Crystal; Symmetry; Case; Theory; Remark; Result
anatase TiO2; I41/amd; Ca migration by the interstitial mechanism, path: the lowest for long-range travel, charge +2; GGA-PBEsol; "a rival form or path lies close; not checked against measurements"; "migration volume (positive if pressure raises the barrier) 3.6 Å³; slope of migration energy vs. tensile biaxial strain in the (001) plane -18 meV/%; minimum strain derivative of the migration barrier over orientations, uniaxial stress along [100] (tensile strain positive) -165 meV/%; largest (most positive) strain coefficient of the migration energy among orientations, under uniaxial tension along [100] 150 meV/%"
W; Im-3m; Pt migration by the vacancy mechanism, path: the lowest for long-range travel, on W's site, paired with a vacancy of W; r²SCAN; the same calculation in PBEsol missed its lab check; "migration volume (positive if pressure raises the barrier) 1.1 Å³; dE_m/dε for in-plane biaxial strain, (110) plane (ε > 0 in tension, min. over orientations) -85 meV/%; strain derivative of the migration barrier for biaxial strain in the (110) plane (tensile positive), maximum over orientations 48 meV/%; minimum strain derivative of the migration barrier over orientations, uniaxial stress along [100] (tensile strain positive) -16 meV/%; largest (most positive) strain coefficient of the migration energy among orientations, under uniaxial tension along [100] 1 meV/%"
rhombohedral lanthanum aluminate; -; antimony hopping between interstitial positions, path: the lowest for long-range travel, charge +3; GGA-PBEsol; "rough, as the host's stress is far from linear; a rival form or path lies close; an unconfirmed saddle; not checked against measurements"; "migration volume (positive if pressure raises the barrier) 5.3 Å³; slope of migration energy vs. tensile biaxial strain in the (001) plane -98 meV/%; minimum strain derivative of the migration barrier over orientations, uniaxial stress along [100] (tensile strain positive) -73 meV/%; largest (most positive) strain coefficient of the migration energy among orientations, under uniaxial tension along [100] 77 meV/%"
fluorite calcium fluoride; -; diffusion of calcium-site titanium via calcium vacancies, path: the lowest for long-range travel, charge 0; r²SCAN; "a rival form or path lies close; not checked against measurements"; "migration volume (positive if pressure raises the barrier) 7.3 Å³; dE_m/dε for in-plane biaxial strain, (001) plane (ε > 0 in tension, min. over orientations) -104 meV/%; strain derivative of the migration barrier for biaxial strain in the (001) plane (tensile positive), maximum over orientations 16 meV/%; minimum strain derivative of the migration barrier over orientations, uniaxial stress along [110] (tensile strain positive) -78 meV/%; largest (most positive) strain coefficient of the migration energy among orientations, under uniaxial tension along [110] 87 meV/%"
alpha-quartz GeO2; P3121; S migration by the interstitial mechanism, path: the lowest for long-range travel along one line, charge 0; r²SCAN; "a rival form or path lies close; not checked against measurements"; "migration volume (positive if pressure raises the barrier) -8.1 Å³; slope of migration energy vs. tensile biaxial strain in the (001) plane 78 meV/%; minimum strain derivative of the migration barrier over orientations, uniaxial stress along [100] (tensile strain positive) 24 meV/%; largest (most positive) strain coefficient of the migration energy among orientations, under uniaxial tension along [100] 28 meV/%"
cubic BAs; F-43m; Ta migration by the interstitial mechanism, path: the lowest for long-range travel, charge 0; GGA-PBEsol; "a rival form or path lies close; not checked against measurements"; "migration volume (positive if pressure raises the barrier) 7.3 Å³; dE_m/dε for in-plane biaxial strain, (001) plane (ε > 0 in tension, min. over orientations) -138 meV/%; strain derivative of the migration barrier for biaxial strain in the (001) plane (tensile positive), maximum over orientations -66 meV/%; minimum strain derivative of the migration barrier over orientations, uniaxial stress along [110] (tensile strain positive) -190 meV/%; largest (most positive) strain coefficient of the migration energy among orientations, under uniaxial tension along [110] 88 meV/%"
monoclinic zirconia; P2_1/c; iron hopping between interstitial positions, path: the lowest for long-range travel along one line, charge +3; r²SCAN; "a change of spin could lower the barrier; a rival form or path lies close; not checked against measurements"; migration volume (positive if pressure raises the barrier) 8.0 Å³
zinc-blende ZnS; F-43m; Ag migration by the interstitial mechanism, path: the lowest for long-range travel, charge +1; r²SCAN; "a rival form or path lies close; an unconfirmed saddle; not checked against measurements"; "migration volume (positive if pressure raises the barrier) 3.9 Å³; slope of migration energy vs. tensile biaxial strain in the (001) plane -15 meV/%; minimum strain derivative of the migration barrier over orientations, uniaxial stress along [110] (tensile strain positive) -22 meV/%; largest (most positive) strain coefficient of the migration energy among orientations, under uniaxial tension along [110] 6 meV/%"